At the r2SCAN+rVV10 level, a supported tin cluster of 4 atoms on uncovered CoSi2(111) (Si-Co-Si trilayer-terminated) (most stable structure that is 3D or stands on the surface) shows a r_min(Sn-Sn) within the cluster of 2.89 Å, a shortest bond length to surface Co of 2.57 Å, a net Bader charge of the cluster of 0.89 e, a net Hirshfeld spin moment of the cluster of 0.0 Bohr magnetons and an E_adh (vs. isolated cluster at its as-adsorbed geometry, positive if bound) of 8.00 eV.